At the r2SCAN+D3(BJ) level, C₁₆H₁₀ZnN₄O₂ in P-1, no. 2 (remark: doubtful: it relaxed to a cell whose proportions differ from the given one's by over 8%) shows a formation energy from the elements of -0.14 eV/atom.

According to r2SCAN, Ba3SSe2 in Immm (+1.5% shear strain between [001] and [100]) (remark: doubtful) has a m_e* of 0.43 m_e.

At the SCAN level, LaPd₆As in P4/mmm, no. 123 shows a D(E) averaged from about 0.2 eV below to about 0.2 eV above E_F of 0.425 states/eV per atom.

According to SCAN, K₂BaIrO₄ in I-4m2, no. 119 (+2% biaxial strain parallel to (001)) has a net magnetization of 0.00 μB per atom.

At the r2SCAN+rVV10 level, C₅RuSe₅ in C2/c, no. 15 shows a calculated band gap of 1.25 eV.

According to AM05, ScSbSTe₂ in Imm2, no. 44 has a calculated band gap of 0.00 eV.

At the HSE06 level, NaAg₃HfS₄ in Ima2, no. 46 shows a volume per atom of 25.2 A^3/atom.

According to PBEsol, V₂Cr₃ in I4/mmm, no. 139 (-3% biaxial strain in (001), no Poisson relaxation) has a calculated band gap of 0.00 eV.

According to BLYP, FeIr₂Al₄ in P4/mmm, no. 123 (remark: doubtful: it includes the strain energy of another functional's geometry) has a formation energy from the elements of -0.69 eV/atom.

According to mBEEF, Mg2Y3Sn in P-3m1 has a calculated band gap of 0.00 eV.

At the SG4 level, Ni2Cu2In5Bi in P3m1 shows a calculated band gap of 0.00 eV.

According to PBEsol, Fe₇Pt in Cmmm, no. 65 (-1% biaxial strain parallel to (010)) has a longest Fe–X distance (X = first-shell neighbor) of 3.007 Å and a lattice strain perpendicular to the (010) planes of 0.704 %.

At the r2SCAN+SOC level, MgHfPtZn in F-43m, no. 216 shows a D(E) averaged from about 0.4 eV below to about 0.4 eV above E_F of 0.366 states/eV per atom.

According to MACE-MPA-0 (machine-learned potential), Pd4AuNiSn4 in Pm has a modulus of rigidity (Hill average) of 25.33 GPa, a Hill-averaged Young's modulus of 70.03 GPa, a ν_VRH of 0.382, a longitudinal wave speed c_L in a polycrystal of 3.652 km s⁻¹, a transverse sound velocity v_t of the polycrystalline aggregate of 1.595 km s⁻¹ and a Debye temperature (elastic) of 200.0 K.

According to PBEsol, Na₃CaYS₄ in P-43m, no. 215 (at the lattice parameters of Na₃CaYSe₄) has a static ε_r of 10.2.

At the r2SCAN level, YAlGeO₅ in Pbam, no. 55 shows a volume per atom of 10.6 A^3/atom.

According to HSE06, Mg2HgZnS4 in Cm (+1.5% biaxial strain in the (010) plane) has a calculated band gap of 2.30 eV.

At the PBEsol level, SrCr₇O₁₂ in Im-3, no. 204 shows a net magnetization of 1.00 μB per atom.

At the DD-RSH-CAM level, C₁₀H₆Cl₂N₂S₂ in P-1, no. 2 (P = 2 GPa) shows a calculated band gap of 4.34 eV.

At the r2SCAN level, Ba₃SrNb₂O₉ in P6₃/mmc, no. 194 (+1% biaxial strain parallel to (0001)) shows a calculated band gap of 3.87 eV.

At the PET-MAD-S 1.6+D3(BJ) (machine-learned potential) level, Hg3Zn3Se4Te2 in Cm (+0.8% biaxial strain in the (100) plane) shows an elastic strain energy of 0.684 meV atom⁻¹ and a direction-averaged in-plane stress σ_ip (positive for tension) of 0.510 GPa.

At the PET-OMat-S (machine-learned potential) level, Ba₂CoAuN₂ in Pmmm, no. 47 shows a Debye temperature (elastic) of 252.8 K.

At the HSE06 level, Mg₄Ir₈Al₃Si in Pm-3m, no. 221 shows a calculated band gap of 0.00 eV.

At the SevenNet-l3i5 (machine-learned potential) level, Sr₄CuAuAs₂ in P4/mmm, no. 123 (ordered, space group P4/mmm, 67% unlike pairs) shows a relative energy vs. the P4/mmm ordering with 100% heteroatomic pairs of 26.81 meV atom⁻¹.